Simulation summary

Within r2SCAN, Ba3YAl2O8 [P2/c] is found to have a hole mass (at 13° from c) of 3.0 m_e, a hole mass (at 13° from the normal to the bc plane) of 4.4 m_e and a hole mass (along b) of 5.5 m_e.
Within r2SCAN+rVV10, monoclinic K2Cd2OSe2 [C2/m, #12] is found to have a hole mass (along b) of 0.39 m_e, a hole mass (at 17° from c) of 3.5 m_e and a hole mass (at 17° from the normal to the bc plane) of 6.6 m_e.
orthorhombic Na2Hg3S4 [Pbca, #61] was studied in r2SCAN, where its hole mass (along b) equals 0.74 m_e, its hole mass (along a) equals 1.3 m_e and its hole mass (along c) equals 30 m_e.
Within r2SCAN+U, monoclinic NaMnF4 [P2_1/c, #14] is found to have a hole mass (at 2° from c) of 2.1 m_e, a hole mass (along b) of 3.7 m_e and a hole mass (at 2° from the normal to the bc plane) of 29 m_e.
Within r2SCAN+rVV10, Sr2TeSe [R3m] is found to have a hole mass (in the ab plane) of 0.79 m_e and a hole mass (along c) of 3.2 m_e.
RbSrBeCl5 [C2/c] was studied in r2SCAN+rVV10, where its hole mass (at 20° from the normal to the bc plane) equals 3.1 m_e, its hole mass (at 20° from c) equals 10 m_e and its hole mass (along b) equals 18 m_e.
Within r2SCAN+rVV10, AcPdI [R-3m] is found to have a hole mass (in the ab plane) of 0.53 m_e and a hole mass (along c) of 2.5 m_e.
RbK3O2 [P-4m2] was studied in r2SCAN, where its hole mass (in the ab plane) equals 5.8 m_e and its hole mass (along c) equals 3.7 m_e.
Within r2SCAN+rVV10, triclinic C4H6Cl4N2Te [P-1, #2] is found to have a hole mass (at 4° from the normal to the bc plane) of 6.1 m_e, a hole mass (at 15° from c) of 8.4 m_e and a hole mass (at 15° from b) of 28 m_e.
Within r2SCAN, orthorhombic DyCuS2 [Pnma, #62] is found to have a hole mass (along b) of 0.68 m_e, a hole mass (along c) of 1.4 m_e and a hole mass (along a) of 2.2 m_e.
rhombohedral AgVF6 [R-3, #148] was studied in r2SCAN, where its hole mass (in the ab plane) equals 3.5 m_e and its hole mass (along c) equals 4.1 m_e.
triclinic RbCuInBr6 [P1, #1] was studied in r2SCAN+rVV10, where its hole mass (at 8° from b) equals 5.2 m_e, its hole mass (at 19° from the normal to the bc plane) equals 17 m_e and its hole mass (at 17° from c) equals 22 m_e.
Within r2SCAN, trigonal CsLiSeO4 [P31c, #159] is found to have a hole mass (in the ab plane) of 8.8 m_e and a hole mass (along c) of 2.4 m_e.
triclinic sodium dichromate(VI) (Na2Cr2O7) [P-1, #2] was studied in r2SCAN, where its hole mass (at 12° from [01−1]) equals 11 m_e, its hole mass (at 7° from [111]) equals 16 m_e and its hole mass (at 16° from [1−10]) equals 29 m_e.
Within r2SCAN+rVV10, orthorhombic (H3O)SO3F [Pnma, #62] is found to have a hole mass (along b) of 4.7 m_e, a hole mass (along c) of 5.1 m_e and a hole mass (along a) of 22 m_e.
Within r2SCAN+U, tetragonal GaTaVO6 [P4_2nm, #102] is found to have a hole mass (in the ab plane) of 9.3 m_e and a hole mass (along c) of 10 m_e.